DFT results

1. W₃AlC₂ in #194, under +2.25% shear between [112̄0] and [0001]: PET-OMAD-S (machine-learned potential) energy relative to the unstrained structure 2.279 meV/atom, τ 2.650 GPa
2. SnS2, sheet, +1.5% biaxial strain in its plane: DFT-PBEsol energy relative to the unstrained structure 4.639 meV/atom, average in-plane stress (tensile positive) 1.298 N/m
3. MgCdZnO3 in P-3m1, +2% biaxial strain in the (11-20) plane, other dimensions held: DFT-PBEsol energy relative to the unstrained structure 8.583 meV/atom, average in-plane stress (tensile positive) 6.782 GPa
4. cubic AlP, uniaxially strained by +1.5% along [001]: DFT (LDA) energy relative to the unstrained structure 1.196 meV/atom, uniaxial stress (tension positive) 1.323 GPa
5. KLaSiS₄ in #11, under biaxial strain of -1.2% in the (001) plane: DFT-r2SCAN energy relative to the unstrained structure 1.717 meV/atom, average in-plane stress (tensile positive) -0.832 GPa
6. ordered Sc₀.₆In₀.₄N in #139, under biaxial strain of -3% in the (001) plane: DFT-PBEsol energy relative to the unstrained structure 29.05 meV/atom, average in-plane stress (tensile positive) -14.01 GPa
7. hexagonal GeSb₄Te₇, +2.4% (0001) biaxial strain, out-of-plane dimension fixed: rVV10 energy relative to the unstrained structure 10.57 meV/atom, average in-plane stress (tensile positive) 2.019 GPa
8. orthorhombic ZnSiN₂, +2% (010) biaxial strain, out-of-plane dimension fixed: DFT-PBE energy relative to the unstrained structure 11.69 meV/atom, average in-plane stress (tensile positive) 8.663 GPa
9. ZnTe in F-43m, -0.75% biaxial strain in the (001) plane: DFT-PBE energy relative to the unstrained structure 0.648 meV/atom, average in-plane stress (tensile positive) -0.462 GPa
10. BaSrZr₂O₆ in #123, under biaxial strain of +2% in the (001) plane: rigid-ion Morse (force field) energy relative to the unstrained structure 14.54 meV/atom, average in-plane stress (tensile positive) 7.573 GPa
11. Pb₄SnSe₅ in #139, under biaxial strain of +1.2% in the (001) plane: SevenNet-l3i5 (machine-learned potential) energy relative to the unstrained structure 2.930 meV/atom, average in-plane stress (tensile positive) 1.281 GPa
12. LaY in #187, under biaxial strain of +2.4% in the (0001) plane: PET-OMAD-S (machine-learned potential) energy relative to the unstrained structure 5.567 meV/atom, average in-plane stress (tensile positive) 1.147 GPa
13. cubic SrF₂ in #225, +2% (110) biaxial strain, out-of-plane dimension fixed: DFT-PBEsol energy relative to the unstrained structure 5.206 meV/atom, average in-plane stress (tensile positive) 3.058 GPa
14. HfTi₂V₂N₅ in #166, uniaxially strained by -0.8% along [0001]: GFN1-xTB (tight binding) (remark: doubtful: it relaxed to a cell whose proportions differ from the given one's by over 8%) energy relative to the unstrained structure 0.209 meV/atom, uniaxial stress (tension positive) -2.411 GPa
15. MnZrO₃ in #148, uniaxially strained by +0.8% along [11̄00]: PET-OMat-S (machine-learned potential) energy relative to the unstrained structure 0.401 meV/atom, uniaxial stress (tension positive) 1.288 GPa
16. CoNi₃Si₈ in #12, under biaxial strain of +2% in the (100) plane: GFN1-xTB (tight binding) energy relative to the unstrained structure 5.433 meV/atom, average in-plane stress (tensile positive) 2.904 GPa
17. Al₂CS in #160, under biaxial strain of -2.4% in the (0001) plane: MACE-MPA-0 (machine-learned potential) energy relative to the unstrained structure 17.85 meV/atom, average in-plane stress (tensile positive) -8.005 GPa
18. K2NiF4-type Sr₂ZrO₄, under biaxial strain of -4.5% in the (001) plane: BLYP energy relative to the unstrained structure 54.07 meV/atom, average in-plane stress (tensile positive) -13.12 GPa
19. perovskite MgGeO₃, +1% (001) biaxial strain, out-of-plane dimension fixed: DFT (LDA) energy relative to the unstrained structure 2.885 meV/atom, average in-plane stress (tensile positive) 5.009 GPa
20. ordered Sn₀.₅Si₀.₁₂₅Ge₀.₃₇₅ in #156, under +1.2% shear between [0001] and [112̄0]: PET-OMat-S (machine-learned potential) energy relative to the unstrained structure 0.268 meV/atom, τ 0.269 GPa
21. InGaP2 in P3m1, +2% uniaxial strain along [0001]: CHGNet 0.3.0 (machine-learned potential) energy relative to the unstrained structure 1.268 meV/atom, uniaxial stress (tension positive) 0.862 GPa
22. zinc-blende HgSe in F-43m, -1.2% biaxial strain in the (001) plane: DFT-r2SCAN energy relative to the unstrained structure 0.946 meV/atom, average in-plane stress (tensile positive) -0.434 GPa
23. β-Li2SO4 in P21/c, -3% uniaxial strain along [010], other dimensions held: SevenNet-l3i5 (machine-learned potential) energy relative to the unstrained structure 2.469 meV/atom, uniaxial stress (tension positive) -2.158 GPa
24. BaSr₂Sn₃O₆ in #5, under biaxial strain of -1.2% in the (001) plane: DFT (LDA) energy relative to the unstrained structure 1.217 meV/atom, average in-plane stress (tensile positive) -1.087 GPa
25. MgZn₄SeTe₄ in #44, uniaxially strained by -2.4% along [001]: PET-MAD-S 1.6+D3(BJ) (machine-learned potential) energy relative to the unstrained structure 1.957 meV/atom, uniaxial stress (tension positive) -0.924 GPa
26. ordered ZnS₀.₅Se₀.₅ in #115, under biaxial strain of -1% in the (001) plane: DFT-PBE energy relative to the unstrained structure 1.238 meV/atom, average in-plane stress (tensile positive) -0.841 GPa
27. LiLaPbP2 in Pmmm, -2.25% biaxial strain in the (001) plane: vdW-DF-cx (remark: doubtful) energy relative to the unstrained structure 10.91 meV/atom
28. HfZr3O8 in Pmm2, +1.5% biaxial strain in the (010) plane, other dimensions held: DFT-PBE energy relative to the unstrained structure 5.279 meV/atom, average in-plane stress (tensile positive) 4.661 GPa
29. t-HfO₂, under biaxial strain of -1.5% in the (110) plane: revPBE energy relative to the unstrained structure 6.878 meV/atom, average in-plane stress (tensile positive) -6.324 GPa
30. CaMoO₃ in #63, under biaxial strain of -3% in the (001) plane: PET-OMat-S (machine-learned potential) (remark: doubtful: it relaxed to a cell whose proportions differ from the given one's by over 8%) energy relative to the unstrained structure 19.77 meV/atom, average in-plane stress (tensile positive) -9.315 GPa
31. Pt₄Pd₂GeSi₂ in #71, uniaxially strained by -1.5% along [010]: PET-OMat-S (machine-learned potential) energy relative to the unstrained structure 1.093 meV/atom, uniaxial stress (tension positive) -1.431 GPa
32. HfNb2TiO8 in Cmm2, -1.5% uniaxial strain along [001]: MACE-MPA-0 (machine-learned potential) energy relative to the unstrained structure 1.748 meV/atom, uniaxial stress (tension positive) -3.064 GPa